First-principles data

Task: estimate the SevenNet-0 (machine-learned potential) result for a neutral Co-on-Ni antisite defect (Co_Ni) (site 1 of 2) in Co5Ni2Ga (space group Amm2) (supercell size: 32 atoms, reference: pure elements).
Answer: defect formation energy -0.05 eV

Task: estimate the SevenNet-0 (machine-learned potential) result for a neutral missing Sb atom (V_Sb) in Cs4Cu2SbBi (space group Amm2) (supercell size: 32 atoms, reference: pure elements).
Answer: defect formation energy 2.04 eV

Q: What does GGA-PBEsol give for a neutral missing Nb atom (V_Nb) in TiTa2NbMo4 (space group R-3m) (supercell size: 32 atoms, reference: pure elements)?
A: The defect formation energy is 4.34 eV.

Q: What does r2SCAN+rVV10 give for TiFe2Al (space group P4/mmm)?
A: The density of states within about 0.4 eV of the Fermi level is 0.640 states/eV per atom, the spin polarisation near the Fermi level is -70.61 % and the largest spin moment on one atom is 0.761 μB.

Task: estimate the r²SCAN result for a neutral N interstitial (N_i) in CoAl5 (space group P3m1) (cobalt-rich, 48 atoms/cell).
Answer: defect formation energy -0.57 eV

Task: estimate the r²SCAN result for MgZnSSe (space group Cm).
Answer: calculated widest gap near the Fermi level 2.637 eV and calculated gap between filled and empty levels 2.637 eV

Task: estimate the GGA-PBEsol result for the (101) MgTi surface (space group P4/nmm) (8.2 Å thin film).
Answer: density of states within about 0.2 eV of the Fermi level 1.024 states/eV per atom

Task: estimate the SCAN+rVV10 result for Y6As2PTe3 (space group P-1).
Answer: density of states within about 0.4 eV of the Fermi level 0.338 states/eV per atom

Q: What does HSE give for the (11-20) PdAu2 surface (space group R-3m) (7.1 Å thin film)?
A: The work function is 5.05 eV.

Task: estimate the r²SCAN result for TaNb2Si6 (space group C222).
Answer: lattice constant a 4.790 Å, lattice constant b 8.293 Å and lattice constant c 6.571 Å

Task: estimate the HSE result for Cr incorporated on the Pt sublattice (Cr_Pt) in FeSi-type PtAl (on 1 of 32 sublattice sites).
Answer: density of states within about 0.4 eV of the Fermi level 0.132 states/eV per atom, spin polarisation near the Fermi level 1.03 %, net spin moment of the cell 4.773 μB and largest spin moment on one atom 3.851 μB

Q: What does HSE give for Ga incorporated on the Mg sublattice (Ga_Mg) in KMgAgSe2 (space group C2/m) (on 1 of 6 sublattice sites)?
A: The calculated widest gap near the Fermi level is 1.943 eV and the calculated gap between filled and empty levels is 0.000 eV.